{"compound": "tetragonal Zr2La2O5Te2 (101) surface", "space_group": "I4/mmm", "system": "12.2 Å slab", "method": "SevenNet-0 (machine-learned potential)", "surface energy [J m⁻²]": 0.5}
{"compound": "hexagonal Mg-Zr compound Mg3Zr4 (0001) surface", "space_group": "P63/m", "system": "12.4 Å slab", "method": "HSE03", "remark": "doubtful: it includes the strain energy of another functional's geometry", "surface energy [J m⁻²]": 1.3}
{"compound": "orthorhombic Sr-Mg-Ag-Al compound SrMgAgAl2 (010) surface", "space_group": "Imm2", "system": "6.8 Å slab", "method": "AM05", "remark": "doubtful: it includes the strain energy of another functional's geometry", "surface energy [J m⁻²]": 1.0}
{"compound": "Pt2Ni2Cu5Al", "space_group": "C2", "system": "(100) surface, 6.3 Å film", "method": "HSE06", "remark": "doubtful: it includes the strain energy of another functional's geometry", "surface energy [J m⁻²]": 1.5}
{"compound": "orthorhombic hafnium molybdenum germanide (HfMoGe)", "space_group": "Pnma", "system": "(001) face, 12.4 Å slab", "method": "HISS+SOC", "remark": "doubtful: it includes the strain energy of another functional's geometry", "surface energy [J m⁻²]": 2.6}
{"compound": "tetragonal Hf-Nb-Ru compound Hf5NbRu4 (110) surface", "space_group": "P4/mmm", "system": "9.1 Å slab", "method": "PBEsol", "surface energy [J m⁻²]": 2.4}
{"compound": "Cd4HgS4Te", "space_group": "Imm2", "system": "(100) surface, 4.2 Å film", "method": "PET-OMat-S+D3(BJ) (machine-learned potential)", "surface energy [J m⁻²]": 0.4}
{"compound": "orthorhombic niobium palladium silicide (NbPdSi)", "space_group": "Pnma", "system": "(010) face, 3.7 Å slab", "method": "HSE12s", "remark": "doubtful: it includes the strain energy of another functional's geometry", "surface energy [J m⁻²]": 2.2}
{"compound": "tetragonal cesium platinum oxide (Cs3PtO4)", "space_group": "I4/mmm", "system": "(100) face, 6.7 Å slab", "method": "SOGGA", "remark": "doubtful: it includes the strain energy of another functional's geometry", "surface energy [J m⁻²]": 0.3}
{"compound": "tetragonal Mg-Ir-Zn compound MgIrZn (110) surface", "space_group": "I4mm", "system": "4.4 Å slab", "method": "HSE06", "remark": "doubtful: it includes the strain energy of another functional's geometry", "surface energy [J m⁻²]": 1.5}
{"compound": "hexagonal InNb4C2P (11-20) surface", "space_group": "P-6m2", "system": "8.0 Å slab", "method": "r2SCAN", "surface energy [J m⁻²]": 2.5}
{"compound": "orthorhombic Nb (001) surface", "space_group": "Cccm", "system": "14.4 Å slab", "method": "HSE06", "remark": "doubtful: it includes the strain energy of another functional's geometry", "surface energy [J m⁻²]": 2.2, "observed": "Nb (Im-3m): mean surface energy 2.21 J/m² (at melting point, in vacuum, zero creep)"}
{"compound": "cubic potassium vanadium chloride (KVCl6)", "space_group": "F-43m", "system": "(110) face, 10.2 Å slab", "method": "PET-OMat-S (machine-learned potential)", "surface energy [J m⁻²]": 0.0}
{"compound": "tetragonal chromium arsenide (Cr2As)", "space_group": "P4/nmm", "system": "(100) face, 7.0 Å slab", "method": "PBEsol", "surface energy [J m⁻²]": 2.0}
{"compound": "monoclinic Co-Cu-Al compound CoCu2Al (010) surface", "space_group": "C2/m", "system": "4.0 Å slab", "method": "PBEsol", "remark": "doubtful", "surface energy [J m⁻²]": 2.2}
{"compound": "tetragonal Rh-Pt-Cu compound RhPtCu4 (101) surface", "space_group": "P4/mmm", "system": "10.5 Å slab", "method": "r2SCAN", "surface energy [J m⁻²]": 1.9}
{"compound": "tetragonal ordered HgSe0.2Te0.8 (100) surface", "space_group": "I-4", "system": "5.1 Å slab", "method": "r2SCAN", "surface energy [J m⁻²]": 0.2}
{"compound": "TaV5W4", "space_group": "P4/mmm", "system": "(110) surface, 8.7 Å film", "method": "HSE06", "remark": "doubtful: it includes the strain energy of another functional's geometry", "surface energy [J m⁻²]": 3.1}
{"compound": "Zn2CdO3", "space_group": "Cmc21", "system": "(100) surface, 10.1 Å film", "method": "r2SCAN", "surface energy [J m⁻²]": 1.1}
{"compound": "orthorhombic Sn2HfGeO8 (010) surface", "space_group": "Cmmm", "system": "10.0 Å slab", "method": "LAK", "remark": "doubtful: it includes the strain energy of another functional's geometry", "surface energy [J m⁻²]": 1.4}
{"compound": "monoclinic Ag-In compound Ag8In3 (110) surface", "space_group": "C2/m", "system": "3.7 Å slab", "method": "r2SCAN", "surface energy [J m⁻²]": 0.9}
{"compound": "rhombohedral ordered Ga0.5Al0.5As0.5Sb0.5 (11-20) surface", "space_group": "R3m", "system": "10.4 Å slab", "method": "HSE03", "remark": "doubtful: it includes the strain energy of another functional's geometry", "surface energy [J m⁻²]": 0.6}
{"compound": "monoclinic MnBSi (010) surface", "space_group": "P21/m", "system": "5.7 Å slab", "method": "MACE-MPA-0 (machine-learned potential)", "surface energy [J m⁻²]": 1.7}
{"compound": "MnP-type VS (110) surface", "system": "8.3 Å slab", "method": "r2SCAN", "remark": "doubtful: the cells may differ in a second way, such as a distortion that only some of them made, so their differences needn't come from the stated change", "surface energy [J m⁻²]": 1.5}